Simulation summary

crystal	space group	system	functional	result
Ba3Fe2O5S	P4/mmm	-	DFT-PBEsol	theoretical density 5.975 g/cm^3; mean nearest-neighbor separation 2.278 Å; a-axis lattice constant 3.919 Å; cell parameter along the c axis 11.51 Å; average S-site bond length (22 nearest neighbors) 3.753 Å
In3PAsBi	Pm	-0.8% biaxial strain in the (001) plane	DFT-PBE	E_strained − E_unstrained 1.128 meV atom⁻¹; mean in-plane stress σ_∥ (positive = tensile) -0.713 GPa
BaK2S2	No. 164	-	PBE0	calculated energy gap 4.48 eV
ordered W0.5Mo0.5Te2	No. 187	pressurized to 6 GPa	r2SCAN+rVV10	lowest Γ-point phonon frequency excluding acoustic modes (imaginary reported as negative) 37.27 cm⁻¹